SrCoO3 [P63/mmc] | r2SCAN+U | density ρ 5.43 g/cm^3 [experiment: SrCoO3 (perovskite, Pm-3m): density = 5.605 g/cm³ (from unit-cell volume)]
orthorhombic Fe$_3$S$_2$Br$_5$ [Imm2] | r2SCAN+U+rVV10 | density ρ 3.46 g/cm^3 | energy relative to the most stable decomposition products 236 meV atom⁻¹
rhombohedral Li$_3$TeS$_3$Cl [R3m] | r2SCAN+rVV10 | density ρ 2.59 g/cm^3 | energy relative to the most stable decomposition products 42 meV atom⁻¹ | cohesive energy 3.33 eV per atom
monoclinic LiNa$_9$Rb$_2$O$_6$ [Pm] | DFT (r2SCAN) | density ρ 3.00 g/cm^3
tetragonal CrB$_4$ (chromium tetraboride) [P4$_2$/mnm] | DFT (r2SCAN) | density ρ 4.56 g/cm^3 | energy relative to the most stable decomposition products 462 meV atom⁻¹ | cohesive energy 5.46 eV per atom | total density of states (TDOS) at E$_F$ 0.27 per eV per atom [experiment: CrB4 (orthorhombic, Pnnm): density = 4.25 g/cm³]
orthorhombic CoMnSmSiC [Amm2] | DFT (r2SCAN) | density ρ 7.25 g/cm^3 | energy relative to the most stable decomposition products 34 meV atom⁻¹ | total density of states (TDOS) at E$_F$ 0.34 per eV per atom
monoclinic MoNiCl$_6$ [C2] | r2SCAN+U | density ρ 3.03 g/cm^3 | energy relative to the most stable decomposition products 3 meV atom⁻¹
Li2C2O4 [P21/c] | DFT (r2SCAN) | density ρ 2.20 g/cm^3 | energy relative to the most stable decomposition products 59 meV atom⁻¹ | cohesive energy 5.43 eV per atom
monoclinic Co$_2$ZnO$_3$ [Cc] | PBE+U | density ρ 5.19 g/cm^3
trigonal KBF$_4$ (potassium fluoroborate) [P-3m1] | r2SCAN+rVV10 | density ρ 2.22 g/cm^3 | energy relative to the most stable decomposition products 71 meV atom⁻¹ | cohesive energy 5.01 eV per atom [experiment: KBF4 (orthorhombic, Pnma): density = 2.505 g/cm³]
orthorhombic EuNi5P3 [Cmcm] | DFT (PBE) | density ρ 7.37 g/cm^3 | cohesive energy 4.79 eV per atom | total density of states (TDOS) at E$_F$ 0.62 per eV per atom
tetragonal FeCrO$_4$ (iron(II) chromate) [I4$_1$md] | r2SCAN+U | density ρ 4.92 g/cm^3 | total density of states (TDOS) at E$_F$ 0.21 per eV per atom